We ran PET-MAD-S 1.6 (machine-learned potential) on a (10-10) slab of YMg5 (R32, no. 155) (6.4 Å thick film) and found that its surface energy is 0.7 J/m².

We ran HSE06 on a (101) slab of PtZr4Si (P4/mcc, no. 124) (6.2 Å thick film) (remark: doubtful: it includes the strain energy of another functional's geometry) and found that its surface energy is 1.9 J/m².

We ran PBEsol on a (11-20) slab of RhKTe2 (R3m, no. 160) (4.1 Å thick film) and found that its surface energy is 0.5 J/m².

We ran PET-OMat-S (machine-learned potential) on the (110) surface of Zr4FeCu3 (P4/mmm) (9.0 Å film) and found that its surface energy is 1.4 J/m².

When a (100) slab of Ni5V (Cmmm, no. 65) (3.5 Å thick film) is calculated with PBEsol, the surface energy is 2.8 J/m².

When a (001) slab of IrLi2Na2O4 (C2/m, no. 12) (18.0 Å thick film) is calculated with r2SCAN, the surface energy is 0.5 J/m².

When a (111) slab of vacancy-ordered double perovskite cesium hafnium bromide (18.7 Å thick film) is calculated with HSE06, the surface energy is 0.0 J/m².

We ran Stillinger-Weber (force field) on a (010) slab of HgCdS2 (Pmc2_1, no. 26) (7.2 Å thick film) and found that its surface energy is 0.6 J/m².